{"compound": "Ba2LaGaS5", "space_group": "P-1", "method": "r2SCAN+rVV10", "cell volume per atom [Å^3/atom]": 27.4}